First-principles data

tetragonal Al5P3As2 in I-4m2; r2SCAN meta-GGA; ρ_calc 2.924 g/cc; avg. NN distance rNN 2.396 Å; a-axis lattice constant 3.931 Å; lattice parameter c 27.76 Å; average distance from the Al site to its 4 nearest neighbors 2.407 Å
cubic LuRu2 intermetallic in Fd-3m; r2SCAN meta-GGA; ρ_calc 12.29 g/cc; avg. NN distance rNN 2.772 Å; a-axis lattice constant 7.414 Å; average distance from the Ru site to its 6 nearest neighbors 2.621 Å
L12 Pd3Ag, (001) plane strained biaxially by -1.5%; r2SCAN meta-GGA; ρ_calc 11.60 g/cc; avg. NN distance rNN 2.752 Å; minimum distance from Ag to its nearest neighbors 2.752 Å; maximum distance from Ag to its first-shell neighbors 2.803 Å; strain perpendicular to the (001) plane 2.104 %
trigonal Li2BaCaBi2 intermetallic in P-3m1; DFT (PBEsol); ρ_calc 5.944 g/cc; avg. NN distance rNN 3.035 Å; a-axis lattice constant 4.891 Å; lattice parameter c 8.215 Å; average distance from the Bi site to its 3 nearest neighbors 2.862 Å